Simulation summary

Task: estimate the rev-vdW-DF2//r2SCAN+rVV10 result for the etch step (*N)3SiF + HF(g) + H2O(g) → (*N)2SiF2 + *NH + H2O(g) (HF breaking the Si-N back bond, with H2O as the proton's relay) on amorphous Si₃N₄ slab bearing 4.3 NH₂ and 4.3 NH per square nanometer of surface (at the Si that starts bonded to F at 1.61, N at 1.74, N at 1.74 and N at 1.75 Å, whose 1.74 Å bond breaks, 1.16 nm² cell) (remark: not checked against measurements; one patch of a glass that a learned potential made; one site of one small amorphous model; the surface is metastable, as it has a lower form).
Answer: simultaneous adsorption energy of both reactant molecules (below zero when bound) -1.53 eV

Task: estimate the HSE06-D3(BJ)//r2SCAN+rVV10 with a ωB97M-V cluster correction result for the reaction O-H* + Si2Cl6 + NH3 → O-Si(SiCl3)Cl2* + NH3·HCl (first ligand exchange; SiCl3 = trichlorosilyl) on α-cristobalite SiO₂(101) surface with 4.9 single silanol groups/nm² (1.63 nm² cell) (remark: not checked against measurements).
Answer: Eco-ads (both molecules, before reaction), negative if bound -1.40 eV